{"formula": "LiIn3As2Se2", "sg": "P-4m2, #115", "xc": "DFT (r2SCAN)", "density [g/cm³]": 5.00, "energy above competing phases [meV/atom]": 7, "cohesive energy [eV/atom]": 3.16}